* SnO, 2D sheet, uniaxial ε = +2.4% along the shortest lattice translation: GGA-PBE mean distance to the nearest neighbour 2.235 Å, height between the outermost atoms 2.353 Å, shortest distance from O to its first shell of neighbours 2.235 Å, longest distance from O to its first shell of neighbours 2.264 Å, transverse strain in the plane -2.445 %
* Co<sub>4</sub>HfZrSi<sub>4</sub> in Cmmm, under +2.25% shear between [001] and [100]: GGA-PBEsol mean distance to the nearest neighbour 2.339 Å, shortest distance from Hf to its first shell of neighbours 2.861 Å, longest distance from Hf to its first shell of neighbours 3.045 Å